formula, space group, system, method, density of states within about 0.4 eV of the Fermi level [states/eV per atom]
C54-titanium disilicide, -, -, SCAN+rVV10, 0.349
MnTa3, "Pm-3n, cubic", "neutral antisite tantalum on the manganese sublattice, 32-site supercell", DFT-r2SCAN, 0.982